First-principles data

Compound  Symmetry  Case  Theory  Remark  Result
GaCuSe₂  P3m1, trigonal  electrons in the conduction band  r2SCAN+SOC  The undoped crystal's own electrons and holes change the coefficient by 10 μV/K or more up to 10²⁰ per cm³ at 300 K, up to 10²⁰ at 600 K and up to 10²¹ at 900 K, and the second set's often at heavier doping and lower temperature too. Those values hang on the overlap, and on giving electrons and holes the same relaxation time. r2SCAN can close a real gap. HSE06 gives these bands no gap  Seebeck coefficient at 900 K and a carrier concentration of 1e+18 cm⁻³ -29 uV/K; Seebeck coefficient at 900 K and a carrier concentration of 1e+19 cm⁻³ -30 uV/K; Seebeck coefficient at 900 K and a carrier concentration of 1e+20 cm⁻³ -40 uV/K; Seebeck coefficient at 900 K and a carrier concentration of 1e+21 cm⁻³ -90 uV/K
MgAg2Zn  Fm-3m  -  r2SCAN  -  phonon contribution to the Helmholtz free energy (T = 50 K) 23 meV atom⁻¹; phonon contribution to the Helmholtz free energy (T = 100 K) 17 meV atom⁻¹; phonon contribution to the Helmholtz free energy (T = 200 K) -8 meV atom⁻¹; phonon contribution to the Helmholtz free energy (T = 298 K) -45 meV atom⁻¹; phonon contribution to the Helmholtz free energy (T = 600 K) -202 meV atom⁻¹; phonon contribution to the Helmholtz free energy (T = 1000 K) -470 meV atom⁻¹
ZnPdTeO6  P-31c  -  r2SCAN  -  Fröhlich coupling constant α for electrons 1.92; electron polaron stabilization energy 94 meV; electron effective mass including polaronic renormalisation 1.7 m0; Fröhlich coupling constant α for holes 3.46; hole polaron stabilization energy 181 meV; mean LO phonon frequency ωLO 48 meV
Ga₂InN₃  Cc, monoclinic  -  r2SCAN  -  one-dimensional r.m.s. amplitude of vibration of indium atoms at 298 K 0.066 Å; one-dimensional r.m.s. amplitude of vibration of gallium atoms at 298 K 0.062 Å; one-dimensional r.m.s. amplitude of vibration of nitrogen atoms at 298 K 0.067 Å
AlMgON  Pca2₁, orthorhombic  p-type carriers  HSE06+SOC  -  peak thermoelectric power factor per relaxation time at 300 K 10 ×10¹⁰ W/(m K² s); peak thermoelectric power factor per relaxation time at 600 K 17 ×10¹⁰ W/(m K² s); peak thermoelectric power factor per relaxation time at 900 K 24 ×10¹⁰ W/(m K² s)
In₂PtSr  Cmcm, orthorhombic  -  r2SCAN  -  maximum phonon wavenumber 165 cm⁻¹; ⟨ωph⟩ 102 cm⁻¹; θD (from mean phonon frequency) 195 K; width of the largest phonon bandgap 0 cm⁻¹; zero-point energy 18.9 meV atom⁻¹; specific heat cv at 298 K 0.190 J/(g K)
MoTe₂  P6̄m2, hexagonal  p-type carriers  HSE06+SOC  -  Seebeck coefficient at 600 K and a carrier concentration of 1e+18 cm⁻³ 639 uV/K; Seebeck coefficient at 600 K and a carrier concentration of 1e+19 cm⁻³ 441 uV/K; Seebeck coefficient at 600 K and a carrier concentration of 1e+20 cm⁻³ 250 uV/K; Seebeck coefficient at 600 K and a carrier concentration of 1e+21 cm⁻³ 95 uV/K
cubic ZrP₂O₇  Pa3̄, cubic  -  r2SCAN  has imaginary modes; without LO-TO splitting  top zone-centre optical mode 1283 cm⁻¹
Fe₄MnNb  F4̄3m, cubic  -  PBEsol  -  resistivity ρ at 300 K 21 μΩ·cm
Ga₅Bi₃O₁₂  Ia3̄d, cubic  -  r2SCAN  -  wavenumber of the highest-lying longitudinal polar phonon 671 cm⁻¹
brownmillerite-type Cr₂Ca₂O₅  -  -  r2SCAN+U  -  r.m.s. amplitude of vibration of oxygen parallel to the a axis at 298 K 0.088 Å; rms displacement u_rms of O along [010] at T = 298 K 0.082 Å; root mean square atomic displacement (O, ∥ c, 298 K) 0.100 Å
orthorhombic CaCsI₃  -  -  r2SCAN+rVV10  -  specific heat cv at 298 K 0.221 J/(g K)
ZnMnO2  I-42d  -  r2SCAN+U  -  one-dimensional r.m.s. amplitude of vibration of zinc atoms at 0 K 0.044 Å; one-dimensional r.m.s. amplitude of vibration of manganese atoms at 0 K 0.047 Å; one-dimensional r.m.s. amplitude of vibration of oxygen atoms at 0 K 0.056 Å
SnPtF₆  C2/m, monoclinic  absolute temperature 300 K  r2SCAN+rVV10  -  median group velocity vg of the heat carriers in the most thermally resistive direction 1.1 km/s; median relaxation time of heat-carrying phonons along the lowest-κ direction 5.6 ps
Al₂CaSe₄  Cccm, orthorhombic  -  r2SCAN+rVV10  -  r.m.s. amplitude of vibration of selenium parallel to the a axis at 298 K 0.095 Å; rms displacement u_rms of Se along [010] at T = 298 K 0.109 Å; root mean square atomic displacement (Se, ∥ c, 298 K) 0.109 Å
RhScZnO₄  Imma, orthorhombic  electrons in the conduction band  HSE06+SOC  -  peak thermoelectric power factor per relaxation time at 300 K 8.8 ×10¹⁰ W/(m K² s); peak thermoelectric power factor per relaxation time at 600 K 26 ×10¹⁰ W/(m K² s); peak thermoelectric power factor per relaxation time at 900 K 46 ×10¹⁰ W/(m K² s)
K3MoO3(PO4)  C2/m  -  r2SCAN  -  electronic part of the relative permittivity (εel) 2.70; ε_ion 4.92; RI 1.64; double refraction 0.043; sub-gap reflectivity R 0.059; electronic polarizability 15.9 Å³ per formula unit
CrCa₂AsO₆  P2₁/m, monoclinic  -  r2SCAN+U and HSE06  -  vibrational frequency with the highest IR intensity 71 cm⁻¹; IIR of the strongest band 1241 km/mol; summed IR intensity ΣI_IR 9450 km/mol; wavenumber of the highest-lying longitudinal polar phonon 784 cm⁻¹
Zn₂MgS₃  Cmc2₁, orthorhombic  absolute temperature 600 K  r2SCAN  -  50% quantile of the κL-weighted phonon frequency distribution for a 100 nm grain size 59 cm⁻¹; 90% quantile of the κL-weighted phonon frequency distribution for a 100 nm grain size 139 cm⁻¹
Ca2GaRuO6  P21/c  -  r2SCAN  without LO-TO splitting  top zone-centre optical mode 761 cm⁻¹
NiMgBaF₆  P3̄1c, trigonal  -  HSE06  -  electronic part of the relative permittivity (εel) 2.08; RI 1.44; double refraction 0.003; sub-gap reflectivity R 0.033; electronic polarizability 8.54 Å³ per formula unit
WMoS4  Amm2  -  r2SCAN and r2SCAN+rVV10  signs depend on the cell's orientation  r13 (ionic) -0.08 pm/V; r51 (ionic) -0.07 pm/V; r33 (ionic) 0.12 pm/V; r23 (ionic) 0.04 pm/V; r42 (ionic) 0.01 pm/V
AgZnInF6  P-31c  -  r2SCAN  -  vibrational frequency with the highest IR intensity 341 cm⁻¹; IIR of the strongest band 658 km/mol; summed IR intensity ΣI_IR 1730 km/mol; wavenumber of the highest-lying longitudinal polar phonon 492 cm⁻¹
Nb₂NiMg₂O₈  C2/c, monoclinic  absolute temperature 600 K  r2SCAN+U  -  lattice component of thermal conductivity (κl) 3.2 W m-1 K-1; phonon thermal conductivity of the isotopically pure crystal 3.2 W m-1 K-1; lattice thermal conductivity at a crystallite size of 100 nm 2.8 W m-1 K-1; phonon thermal diffusivity Dph 0.93 mm²/s; isochoric heat capacity per unit volume 3.48 MJ/(m³ K); heat-capacity-weighted relative anharmonic linewidth (% of phonon frequency) 3.9